| formula | functional | remark | distance to the closest Zn atom at the energetically most favorable site [Å] | perpendicular height over the clean surface's highest atom, in the most favorable site [Å] | net Bader charge at the lowest-energy adsorption site [e] | absolute value of the Hirshfeld-projected spin moment on the adatom, most stable site [μB] |
|---|---|---|---|---|---|---|
| single W adatom on 1 ML pseudomorphic Zn/Cu(111) | r2SCAN+rVV10 | the adatom is metastable, as it's lower once it enters or rearranges the surface; functionals disagree on its spin; the added element's arrangement is assumed | 2.36 | 1.72 | 0.06 | 1.83 |